Simulation summary

r2SCAN meta-GGA predicts that Bi2YO4Br (space group P4/mmm, #123) has an Y-projected mean phonon frequency of 176 cm⁻¹, a Bi-projected mean phonon frequency of 113 cm⁻¹, an O-projected mean phonon frequency of 390 cm⁻¹ and a Br-projected mean phonon frequency of 84 cm⁻¹.
r²SCAN+rVV10 predicts that InRb3S3 (space group C2/m, #12) has a Rb-projected mean phonon frequency of 72 cm⁻¹, an In-projected mean phonon frequency of 130 cm⁻¹ and a S-projected mean phonon frequency of 192 cm⁻¹.
r²SCAN+rVV10 predicts that MnPS3 (space group P-31m, #162) has a Mn-projected mean phonon frequency of 132 cm⁻¹, a P-projected mean phonon frequency of 413 cm⁻¹ and a S-projected mean phonon frequency of 250 cm⁻¹.
r2SCAN meta-GGA gives ordered Ba3.5Ca0.5IrO6 (space group R32, #155) a Ba-projected mean phonon frequency of 105 cm⁻¹, a Ca-projected mean phonon frequency of 232 cm⁻¹, an Ir-projected mean phonon frequency of 174 cm⁻¹ and an O-projected mean phonon frequency of 346 cm⁻¹.
r2SCAN meta-GGA predicts that Dy3CuSiS7 (space group P63) has a Dy-projected mean phonon frequency of 100 cm⁻¹, a Cu-projected mean phonon frequency of 150 cm⁻¹, a Si-projected mean phonon frequency of 399 cm⁻¹ and a S-projected mean phonon frequency of 258 cm⁻¹.
r2SCAN meta-GGA predicts that PdLi2O2 (space group Immm, #71) has a Li-projected mean phonon frequency of 404 cm⁻¹, a Pd-projected mean phonon frequency of 190 cm⁻¹ and an O-projected mean phonon frequency of 440 cm⁻¹.
r²SCAN+U gives Ni3Se4O10Cl2 (space group C2/m, #12) a Ni-projected mean phonon frequency of 197 cm⁻¹, a Se-projected mean phonon frequency of 250 cm⁻¹, a Cl-projected mean phonon frequency of 201 cm⁻¹ and an O-projected mean phonon frequency of 429 cm⁻¹.
r2SCAN meta-GGA gives NbRhGe (space group F-43m) a Nb-projected mean phonon frequency of 201 cm⁻¹, a Rh-projected mean phonon frequency of 190 cm⁻¹ and a Ge-projected mean phonon frequency of 186 cm⁻¹.
r2SCAN meta-GGA predicts that 6H-perovskite Ir2ZrBa3O9 has a mean phonon frequency of 307 cm⁻¹, a Debye temperature from the mean lattice vibrational frequency of 590 K, a largest phonon band gap of 89 cm⁻¹, a zero-point vibrational energy of 57.2 meV per atom and a specific heat cv at 298 K of 0.293 J/(g K).
r²SCAN+U predicts that NaNi(SO4)F·2H2O (space group P21/m) has a Na-projected mean phonon frequency of 166 cm⁻¹, a Ni-projected mean phonon frequency of 225 cm⁻¹, a H-projected mean phonon frequency of 1713 cm⁻¹, a S-projected mean phonon frequency of 677 cm⁻¹, an O-projected mean phonon frequency of 482 cm⁻¹ and a F-projected mean phonon frequency of 299 cm⁻¹.
r2SCAN meta-GGA predicts that Ir2S3 (space group Pbcn, #60) has an Ir-projected mean phonon frequency of 156 cm⁻¹ and a S-projected mean phonon frequency of 360 cm⁻¹.
r²SCAN+U predicts that Al2Fe3Si3O12 (space group Cc, #9) has a Fe-projected mean phonon frequency of 168 cm⁻¹, an Al-projected mean phonon frequency of 428 cm⁻¹, a Si-projected mean phonon frequency of 589 cm⁻¹ and an O-projected mean phonon frequency of 515 cm⁻¹.
r2SCAN meta-GGA gives BeNa2GeO4 (space group P21/c, #14) a Na-projected mean phonon frequency of 200 cm⁻¹, a Be-projected mean phonon frequency of 664 cm⁻¹, a Ge-projected mean phonon frequency of 305 cm⁻¹ and an O-projected mean phonon frequency of 470 cm⁻¹.
r2SCAN meta-GGA predicts that Tl6TeO6 (space group R-3, #148) has a Tl-projected mean phonon frequency of 56 cm⁻¹, a Te-projected mean phonon frequency of 231 cm⁻¹ and an O-projected mean phonon frequency of 361 cm⁻¹.
r²SCAN+U gives chromium jarosite (KCr3S2O14H6) a K-projected mean phonon frequency of 137 cm⁻¹, a Cr-projected mean phonon frequency of 320 cm⁻¹, a H-projected mean phonon frequency of 1678 cm⁻¹, a S-projected mean phonon frequency of 686 cm⁻¹ and an O-projected mean phonon frequency of 500 cm⁻¹.
r²SCAN+rVV10 predicts that PrRbTe4 (space group P4/nbm, #125) has a Rb-projected mean phonon frequency of 71 cm⁻¹, a Pr-projected mean phonon frequency of 106 cm⁻¹ and a Te-projected mean phonon frequency of 94 cm⁻¹.
r2SCAN meta-GGA gives ThAsO4F (space group C2/m, #12) a Th-projected mean phonon frequency of 128 cm⁻¹, an As-projected mean phonon frequency of 344 cm⁻¹, an O-projected mean phonon frequency of 435 cm⁻¹ and a F-projected mean phonon frequency of 255 cm⁻¹.
r2SCAN meta-GGA predicts that VNaSe2 (space group R-3m, #166) has a Na-projected mean phonon frequency of 154 cm⁻¹, a V-projected mean phonon frequency of 177 cm⁻¹ and a Se-projected mean phonon frequency of 138 cm⁻¹.
r2SCAN meta-GGA gives TiW3 (space group Fm-3m) a Ti-projected mean phonon frequency of 269 cm⁻¹ and a W-projected mean phonon frequency of 149 cm⁻¹.
r2SCAN meta-GGA gives Bi3CuZr5 (space group P63/mcm, #193) a Zr-projected mean phonon frequency of 152 cm⁻¹, a Cu-projected mean phonon frequency of 141 cm⁻¹ and a Bi-projected mean phonon frequency of 101 cm⁻¹.
r²SCAN+rVV10 predicts that PtK2As2 (space group Cmcm, #63) has a K-projected mean phonon frequency of 109 cm⁻¹, a Pt-projected mean phonon frequency of 87 cm⁻¹ and an As-projected mean phonon frequency of 149 cm⁻¹.
r2SCAN meta-GGA predicts that VScBa2O6 (space group Fm-3m, #225) has a Ba-projected mean phonon frequency of 113 cm⁻¹, a Sc-projected mean phonon frequency of 252 cm⁻¹, a V-projected mean phonon frequency of 289 cm⁻¹ and an O-projected mean phonon frequency of 376 cm⁻¹.
r²SCAN+rVV10 predicts that GeTe (space group Pnma) has a Ge-projected mean phonon frequency of 124 cm⁻¹ and a Te-projected mean phonon frequency of 99 cm⁻¹.
r2SCAN meta-GGA gives TaAs2 (space group C2/m, #12) a Ta-projected mean phonon frequency of 155 cm⁻¹ and an As-projected mean phonon frequency of 194 cm⁻¹.
r2SCAN meta-GGA gives CaY2S4 (space group Pnma) a Ca-projected mean phonon frequency of 160 cm⁻¹, an Y-projected mean phonon frequency of 148 cm⁻¹ and a S-projected mean phonon frequency of 226 cm⁻¹.
r2SCAN meta-GGA gives half-Heusler CoHfSb a Hf-projected mean phonon frequency of 133 cm⁻¹, a Co-projected mean phonon frequency of 225 cm⁻¹ and a Sb-projected mean phonon frequency of 163 cm⁻¹.
r2SCAN meta-GGA gives Pt5Pa (space group F-43m, #216) a Pa-projected mean phonon frequency of 88 cm⁻¹ and a Pt-projected mean phonon frequency of 112 cm⁻¹.
r2SCAN meta-GGA gives RuIn2BiO8 (space group Cmmm, #65) a mean phonon frequency of 342 cm⁻¹, a Debye temperature from the mean lattice vibrational frequency of 657 K, a largest phonon band gap of 16 cm⁻¹, a zero-point vibrational energy of 63.7 meV per atom and a specific heat cv at 298 K of 0.348 J/(g K).
r²SCAN+U predicts that WPO4F (space group C2/c, #15) has a W-projected mean phonon frequency of 176 cm⁻¹, a P-projected mean phonon frequency of 653 cm⁻¹, an O-projected mean phonon frequency of 523 cm⁻¹ and a F-projected mean phonon frequency of 325 cm⁻¹.
r2SCAN meta-GGA predicts that In3AlO6 (space group R-3) has an In-projected mean phonon frequency of 179 cm⁻¹, an Al-projected mean phonon frequency of 397 cm⁻¹ and an O-projected mean phonon frequency of 452 cm⁻¹.
r2SCAN meta-GGA predicts that InPtSr (space group Pnma, #62) has a Sr-projected mean phonon frequency of 113 cm⁻¹, a Pt-projected mean phonon frequency of 76 cm⁻¹ and an In-projected mean phonon frequency of 109 cm⁻¹.
r²SCAN+U predicts that FeSiP3O11 (space group R-3c, #167) has a Fe-projected mean phonon frequency of 249 cm⁻¹, a Si-projected mean phonon frequency of 613 cm⁻¹, a P-projected mean phonon frequency of 643 cm⁻¹ and an O-projected mean phonon frequency of 540 cm⁻¹.